Calculated properties

compound	space group	method	remark	net magnetic moment [μB/atom]
Sn(IO3)4 (stannic iodate)	#2	r2SCAN+rVV10	-	0.00
Ni4GaSi7	P-43m	DFT (LDA)	-	0.00
As2 K1 O1 Ti2	#140	DFT (r2SCAN)	-	0.00
Ag12 Cd11 Eu1 Ga12 Te36	#8	r2SCAN+rVV10	the magnetic order is undecided	0.10
B14 Hf6 Li2 Na1	#166	DFT (r2SCAN)	-	0.00
Ca1 O5 Si1 Sr2	#130	DFT (r2SCAN)	-	0.00
Tc5FeRh2	Amm2	DFT (r2SCAN)	-	0.00
MgSiTe3	P-1	DFT-PBEsol	-	0.00
KYO2	R-3m	r2SCAN+rVV10	-	0.00
KNbO2	P-6m2	r2SCAN+rVV10	-	0.00
B26 Be2 Hf1 Mg3	#2	r2SCAN+rVV10	-	0.00
Cd3 Hg1 O14 Ta4	#53	hybrid DFT (HSE06)	-	0.00
Mg1 Nb2 O5	#63	DFT (r2SCAN)	-	0.00
Cr1 Cs2 F6 K1	#225	r2SCAN+U	the magnetic order is undecided	0.30
Ba7Ga6C36	P-62m	DFT (r2SCAN)	-	0.00
Co8 Ge4 Mn3 Re1	#221	DFT (r2SCAN)	-	1.25
Cs1 Ni6 Si6 Th2	#139	DFT (r2SCAN)	-	0.00
Na2Ni2Rh2AlSi3	P4mm	r2SCAN+rVV10	-	0.00
Ag2 Cd1 O4 Si1	#31	r2SCAN+rVV10	-	0.00
MgHfO3 (magnesium hafnate)	#161	DFT (r2SCAN)	-	0.00
Al6 Be2 Cs1 O18 Sc1 V2	#166	DFT (r2SCAN)	-	0.00
H3 Hf1 Ni1	#62	DFT (r2SCAN)	-	0.00
zinc-blende GaN	F-43m	DFT (r2SCAN)	-	0.00
SrTh2ON2	I4/mmm	DFT (r2SCAN)	-	0.00